DFT results

compound, symmetry, case, method, remark, substitution energy E_sub [eV]
Mg3La4, Cmmm, "point defect Cd_Mg, 1/12 substitution", mBEEF, doubtful: it includes the strain energy of another functional's geometry, -0.71
orthorhombic La2CoO4, Cmce, "S substituting for O (6-fold site), 1 in 16", PBEsol, doubtful: two programs disagree under PBEsol, 3.63